Calculated properties

Ir2P(110) (Fm-3m) deposited on CaS(100) (Fm-3m), lattice match 2 | r2SCAN+rVV10 with HSE06 band edges (remark: this method failed a lab check: a barrier's change between two metals on one substrate) | Φ_Bn: 1.39 eV | Φ_Bp: 2.01 eV
GdSi on GaP(001) | r2SCAN with HSE06 band edges (remark: this method failed a lab check: a barrier's change between two contacts on one III–V crystal; this method failed a lab check: a barrier's change between two nitrides or other such compounds on Si or Ge; 4f levels left out) | Φ_Bn: 0.833 eV | Φ_Bp: 1.40 eV
Fm-3m Au(111) on Fm-3m ThO2(111) | r2SCAN+rVV10 with HSE06 band edges (remark: this method failed a lab check: a barrier's change between two metals on one substrate) | Φ_Bn: 3.17 eV | Φ_Bp: 2.86 eV
Fm-3m Rh(110) on Pm-3m Ca3BiN(110) | r2SCAN+rVV10 with HSE06 band edges (remark: this method failed a lab check: a barrier's change between two metals on one substrate) | Φ_Bn: 0.709 eV